Calculated properties

CsVF6 (R-3) by HSE06 hybrid DFT -> calculated least direct gap 5.22 eV
SbPSO7 (P1) by r2SCAN+rVV10 -> density 3.56 g/cm³, cohesive energy 4.67 eV/atom
Mo$_{2}$AcRbO$_{8}$ (I$\bar{4}$) by r2SCAN meta-GGA -> energy of formation -2.64 eV per atom
C15 Be$_{2}$Cu by r2SCAN meta-GGA -> width of the hyperbolic range of photon energy 0.00 eV, chroma C* 7, lightness L* 73, redness a* 7, yellowness b* 1, least plasma energy over polarisations 5.89 eV
IrCa$_{4}$N$_{3}$ (P2$_{1}$/m) by DFT (PBEsol) -> lowest plasma frequency of any direction 0.08 eV, highest plasma frequency of any direction 5.84 eV, root-mean-square Fermi velocity 8.62 10⁵ m/s, resistivity times mean free path 37.2 10⁻¹⁶ Ω m², resistivity times mean free path, along the best axis 12.4 10⁻¹⁶ Ω m², spin polarisation of the current, negative for the minority spin 0.0 %
IrRh$_{3}$YLi (R3m) by r2SCAN meta-GGA -> volume 16.6 Å³ per atom
AlLiS$_{2}$ (Pna2$_{1}$), wavelength: 1064 by crystal optics for second-harmonic generation (r2SCAN's bands, shifted to HSE06's gap) -> birefringence at 1064 nm 0.032, shortest phase-matched harmonic 661 nm
NiFeSi$_{2}$ (P2$_{1}$) by r2SCAN meta-GGA -> net moment 0.00 μB per atom
PdSrH$_{3}$ (Pm$\bar{3}$m) by DFT (PBEsol) -> logarithmic mean energy of the phonons that couple 67.1 meV, product of λ and the phonons' mean square energy 2220 meV²
LiIO$_{2}$F$_{2}$ (Imma) by HSE06 hybrid DFT -> calculated band gap 5.08 eV
SnZnPt (F$\bar{4}$3m), wavelength: 633, thickness: 10 by r2SCAN, for the best-conducting or the mean polarisation -> energy of the lowest plasmon for the best-conducting or the mean polarisation 14.75 eV
CaGe$_{2}$P$_{2}$ (R$\bar{3}$m) by HSE06 hybrid DFT -> calculated band gap 0.00 eV
perovskite CaCsCl$_{3}$ by HSE06 hybrid DFT -> calculated least direct gap 7.07 eV
In$_{3}$Zr (I4/mmm) by r2SCAN meta-GGA -> width of the hyperbolic range of photon energy 0.00 eV, lightness L* 82, least plasma energy over polarisations 2.95 eV
HgRuCsAs (P4/nmm) by r2SCAN meta-GGA -> density 7.36 g/cm³, energy above competing phases -5 meV/atom, cohesive energy 3.00 eV/atom, states at Fermi level 0.56 per eV per atom
K$_{3}$ICl$_{4}$ (P$\bar{3}$m1) by r2SCAN meta-GGA -> volume 35.1 Å³ per atom